{"formula": "C7H6BrCl", "sg": "Pna2_1", "xc": "HSE06 hybrid DFT", "calculated VBM–CBM gap [eV]": 4.51}
{"formula": "Sc2PtAl3 intermetallic", "sg": "R-3m", "xc": "r2SCAN meta-GGA", "calculated VBM–CBM gap [eV]": 0.00}
{"formula": "In(SeO3)F", "sg": "P2_1/m", "xc": "HSE06 hybrid DFT", "calculated VBM–CBM gap [eV]": 4.46}
{"formula": "Ba3Al10GeO20", "sg": "C2/m", "xc": "HSE06 hybrid DFT", "calculated VBM–CBM gap [eV]": 6.27}
{"formula": "Pt6ZnIn", "sg": "P4/mmm", "xc": "r2SCAN meta-GGA", "calculated VBM–CBM gap [eV]": 0.00}
{"formula": "C22H30O4S2Si2", "sg": "P-1", "xc": "HSE06 hybrid DFT", "calculated VBM–CBM gap [eV]": 3.25}
{"formula": "LaCuSn intermetallic", "sg": "P6_3/mmc", "xc": "r2SCAN meta-GGA", "calculated VBM–CBM gap [eV]": 0.00}
{"formula": "Tl3Ge2Br7", "sg": "I4/mmm", "xc": "HSE06 hybrid DFT", "calculated VBM–CBM gap [eV]": 1.30}